* MoTe2, sheet, +1% biaxial strain in its plane: DFT-PBE direction-averaged hole mass m_h (harmonic mean) 0.634 mₑ, E_strain 2.129 meV atom⁻¹, mean normal membrane stress (tension positive) 0.976 N/m
* TiHfO4 in P-4m2, external pressure of 6 GPa: DFT-r2SCAN (remark: doubtful) direction-averaged hole mass m_h (harmonic mean) 1.179 mₑ
* InGaAl2Sb4 in Cm: DFT-PBEsol direction-averaged hole mass m_h (harmonic mean) 0.096 mₑ
* Ga4Se3S in P-6m2: PBEsol+D3 direction-averaged hole mass m_h (harmonic mean) 0.240 mₑ
* h-BN: rev-vdW-DF2 (remark: doubtful) direction-averaged hole mass m_h (harmonic mean) 1.145 mₑ
* Al2GaN2P in P2_1, [100] axis strained uniaxially by +1%: GLLB-SC (remark: doubtful) direction-averaged hole mass m_h (harmonic mean) 0.569 mₑ
* Zn2CaS2Te in Imm2: r2SCAN+D3(BJ) direction-averaged hole mass m_h (harmonic mean) 0.848 mₑ
* Zr3Hf2O10 in C2/m, +1.5% shear deformation between [001] and [010]: DFT-PBEsol (remark: doubtful) direction-averaged hole mass m_h (harmonic mean) 0.705 mₑ
* MoWO6 in Pmn2_1, -1% equibiaxial strain in (010): r2SCAN+rVV10 direction-averaged hole mass m_h (harmonic mean) 1.726 mₑ, E_strain 2.692 meV atom⁻¹, average of the two in-plane principal stresses (tension taken as positive) -3.406 GPa
* ZrTiO4 in Cmmm, +1% biaxial strain in the (001) plane: DFT-PBE direction-averaged hole mass m_h (harmonic mean) 2.354 mₑ, E_strain 2.159 meV atom⁻¹, average of the two in-plane principal stresses (tension taken as positive) 3.180 GPa
* Zn4GeSiO8 in I-4, +1.2% shear deformation between [001] and [100]: DFT (LDA) direction-averaged hole mass m_h (harmonic mean) 3.522 mₑ, E_strain 0.304 meV atom⁻¹, tangential stress 0.726 GPa
* WSSe, sheet, +0.8% equibiaxial in-plane strain: DFT-PBE (remark: doubtful) direction-averaged hole mass m_h (harmonic mean) 2.841 mₑ
* VTa3O10 in Pm, external pressure of 10 GPa: DFT-r2SCAN (remark: doubtful) direction-averaged hole mass m_h (harmonic mean) 2.473 mₑ
* TiSi2GeO8 in P-1: GLLB-SC direction-averaged hole mass m_h (harmonic mean) 1.621 mₑ
* Zn3MgO4 in P3m1, -3.6% biaxial strain in (0001), no Poisson relaxation: DFT-PBEsol direction-averaged hole mass m_h (harmonic mean) 0.684 mₑ, E_strain 33.72 meV atom⁻¹, average of the two in-plane principal stresses (tension taken as positive) -13.20 GPa
* CdCl2-type NiCl2 in R-3m: rev-vdW-DF2 direction-averaged hole mass m_h (harmonic mean) 1.244 mₑ, maximum local spin moment 1.422 Bohr magnetons [observed: ordered moment 2.11 μB (CdCl2 type, for Ni)]
* ZnCd3S4 in Cm, [100] axis strained uniaxially by +2.4%: DFT-PBEsol direction-averaged hole mass m_h (harmonic mean) 0.345 mₑ, E_strain 2.374 meV atom⁻¹, longitudinal stress in uniaxial tension (+) or compression (−) 1.449 GPa
* Cs4BaBr6 in R-3c, +3.6% uniaxial strain along [11-20], other dimensions held: DFT-r2SCAN (remark: doubtful) direction-averaged hole mass m_h (harmonic mean) 2.378 mₑ
* TaBiBa2O6 in Fm-3m: DFT (LDA) direction-averaged hole mass m_h (harmonic mean) 0.357 mₑ
* Zn3CdO4 in Amm2: DFT-PBE direction-averaged hole mass m_h (harmonic mean) 0.234 mₑ, G_VRH 28.78 GPa, E_Hill 79.33 GPa, Hill-averaged Poisson ratio 0.378, longitudinal wave speed c_L in a polycrystal 5.179 km/s
* Mg8S7Se in P3m1: vdW-DF2 direction-averaged hole mass m_h (harmonic mean) 0.779 mₑ
* SnHfSrPbO6 in P4/mmm: DFT-PBEsol direction-averaged hole mass m_h (harmonic mean) 1.458 mₑ
* Mg6SeTe5 in Cm: PBE+D3 direction-averaged hole mass m_h (harmonic mean) 0.443 mₑ
* NbTaLi2O6 in C2/m, [100] axis strained uniaxially by +1.2%: DFT-PBEsol (remark: doubtful) direction-averaged hole mass m_h (harmonic mean) 1.536 mₑ
* NbScSr2O6 in I4/m, +3% uniaxial deformation along [100], cell otherwise fixed: WC (remark: doubtful) direction-averaged hole mass m_h (harmonic mean) 1.961 mₑ
* Si2C3 in I-4m2, [001] axis strained uniaxially by -1.2%: DFT-r2SCAN (remark: doubtful) direction-averaged hole mass m_h (harmonic mean) 0.666 mₑ
* SnHf2Sr3O9 in P4/mmm, external pressure of 2.5 GPa: LAK direction-averaged hole mass m_h (harmonic mean) 1.345 mₑ
* SnTi2Ba3O9 in Pmm2: vdW-DF-C09 (remark: doubtful) direction-averaged hole mass m_h (harmonic mean) 1.211 mₑ
* Al2GaScO6 in R3, +1.2% equibiaxial strain in (10-10): DFT (LDA) (remark: doubtful) direction-averaged hole mass m_h (harmonic mean) 1.814 mₑ
* Ba2SbTaO6 in R-3: DFT-PBEsol (remark: doubtful) direction-averaged hole mass m_h (harmonic mean) 0.347 mₑ
* Al2BiLuO6 in R3, +2.4% biaxial strain in (0001), no Poisson relaxation: DFT-PBE direction-averaged hole mass m_h (harmonic mean) 1.771 mₑ, average of the two in-plane principal stresses (tension taken as positive) 9.853 GPa
* gamma-CuBr in F-43m, -1% equibiaxial strain in (111): DFT-r2SCAN direction-averaged hole mass m_h (harmonic mean) 0.635 mₑ, E_strain 1.107 meV atom⁻¹, average of the two in-plane principal stresses (tension taken as positive) -0.692 GPa [observed: unstrained CuBr (F-43m): hole mass 1.4 m_e]